SiWO5 in I4mm
functional: CHGNet 0.3.0 (machine-learned potential)
remark: without LO-TO splitting
highest zone-center phonon: 1198 cm-1

Au-Cu-Al compound Au4CuAl5 in P-6m2, No. 187
functional: PBE
remark: doubtful: it includes the strain energy of another functional's geometry
formation energy: -0.18 eV/atom